DFT results

With r²SCAN, of the electrons alone, at long wavelengths, we obtain for stannite-type copper magnesium tin sulfide a birefringence Δn of 0.177 and an optical refractive index of 2.772.
Calculations on AgZn2InTe4 (space group I-42m) with r²SCAN, of the electrons alone, at long wavelengths yield a birefringence Δn of 0.015 and an optical refractive index of 2.949.
Calculations on NaAgGa2O4 (space group I-4) with r²SCANh, of the electrons alone, at long wavelengths yield a birefringence Δn of 0.013 and an optical refractive index of 1.850.
With r²SCANh, of the electrons alone, at long wavelengths, we obtain for KTlBr4 (space group Pnna) a birefringence Δn of 0.029 and an optical refractive index of 1.784.
Experiment gives MgO (Fm-3m) a refractive index of 1.74 (at 589 nm). Calculations on B3 magnesium monoxide with HSE06, of the electrons alone, at long wavelengths yield a birefringence Δn of 0.000 and an optical refractive index of 1.662.
Calculations on AsIO5 (space group Cc) with HSE06, of the electrons alone, at long wavelengths yield a birefringence Δn of 0.232 and an optical refractive index of 1.903.
Calculations on Lu2MoO6 (space group P321) with r²SCANh, of the electrons alone, at long wavelengths yield a birefringence Δn of 0.042 and an optical refractive index of 2.140.
Calculations on RbScO2 (space group P63/mmc) with r²SCANh, of the electrons alone, at long wavelengths yield a birefringence Δn of 0.101 and an optical refractive index of 1.897.